{"formula": "D023 zirconium trialuminide (100)", "case": "thickness t = 4.0 Å", "xc": "DFT-PBEsol", "E_vac − EF [eV]": 4.01, "experiment": "ZrAl3 (phase not stated): work function 3.31 eV (1400 K, approximate)"}
{"formula": "Ba2SrCr2O8", "sg": "R3m", "xc": "r2SCAN+rVV10", "mean density of states in a window of roughly ±0.4 eV centred on EF [states/eV per atom]": 0.388, "spin polarisation of the electronic states near the Fermi level [%]": 100, "maximum spin magnetic moment on a single atom [μB]": 0.911}
{"formula": "Ti3Ru2NiGa2Al", "sg": "Amm2", "xc": "AM05", "formation energy from the elements [eV atom⁻¹]": -0.57}
{"formula": "CaMg2Hf9N3", "sg": "P-3m1", "xc": "rMS-RPBEl", "remark": "doubtful: it includes the strain energy of another functional's geometry", "alloy formation enthalpy from the Pm-3m parent compounds MgHf3N and CaHf3N [meV atom⁻¹]": 18.12}
{"formula": "TiIrPdCu", "sg": "F-43m", "xc": "DFT-r2SCAN", "mean density of states in a window of roughly ±0.2 eV centred on EF [states/eV per atom]": 0.299, "average electron speed at the Fermi level [10⁵ m/s]": 4.187}
{"formula": "monoclinic tungsten(VI) oxide", "sg": "P21/c", "case": "Re on the W site (site 1 of 2), site fraction 1/8", "xc": "DFT-PBEsol", "remark": "doubtful", "energy of substitution [eV]": 2.15}
{"formula": "Pd5CuSe8", "sg": "I-4m2", "case": "neutral Cu on the Pd site (6-fold site), 28-atom cell, μi = μi(pure element)", "xc": "PET-OMAD-S (machine-learned potential)", "E_form [eV]": 0.68}
{"formula": "PtCoO2 delafossite", "case": "W on the Pt site, site fraction 1/7", "xc": "vdW-DF-cx", "remark": "doubtful: it includes the strain energy of another functional's geometry", "energy of substitution [eV]": 0.01}
{"formula": "Sn2GeS2Se4", "case": "atomically thin sheet", "xc": "WC", "directionally averaged hole effective mass (harmonic mean) [mₑ]": 0.383}
{"formula": "Sr3Cd2P4 (010)", "sg": "C2/m", "case": "thickness t = 4.3 Å", "xc": "DFT (LDA)", "electron affinity χ [eV]": 2.35}
{"formula": "Y3CuAl5 (10-10)", "sg": "P-62m", "case": "thickness t = 18.1 Å", "xc": "DFT-r2SCAN", "mean nearest-neighbor separation [Å]": 2.757, "slab thickness between the outermost nuclei [Å]": 16.87, "minimum atomic pair distance r_min [Å]": 2.669}
{"formula": "Y3Se2 (11-20)", "sg": "R-3m", "case": "thickness t = 5.8 Å", "xc": "DFT-r2SCAN", "mean nearest-neighbor separation [Å]": 2.804, "slab thickness between the outermost nuclei [Å]": 4.279, "minimum atomic pair distance r_min [Å]": 2.749}
{"formula": "Ta2Pt (001)", "sg": "I4/mmm", "case": "thickness t = 12.7 Å", "xc": "vdW-DF-C09", "remark": "doubtful: it includes the strain energy of another functional's geometry", "surface energy σ [J m-2]": 3.88}
{"formula": "Co3Ni8", "sg": "C2/m", "xc": "EAM (force field)", "Voigt–Reuss–Hill shear modulus [GPa]": 91.13, "Young's modulus (Voigt–Reuss–Hill average) [GPa]": 235.8, "polycrystalline Poisson's ratio ν (Hill average)": 0.293, "aggregate compressional wave velocity VP [km s⁻¹]": 6.083, "polycrystalline transverse sound velocity [km s⁻¹]": 3.288, "Debye temperature ΘD from the average sound velocity [K]": 483.0}
{"formula": "ZnInGeN3", "sg": "P21", "case": "neutral Zn-on-Ge antisite, 36-atom cell, from the pure elements", "xc": "DFT-HSE06", "remark": "doubtful: it includes the strain energy of another functional's geometry", "E_form [eV]": 4.62}
{"formula": "NbNiSi (100)", "sg": "P4/nmm", "case": "thickness t = 7.1 Å", "xc": "DFT-r2SCAN", "mean density of states in a window of roughly ±0.2 eV centred on EF [states/eV per atom]": 0.901}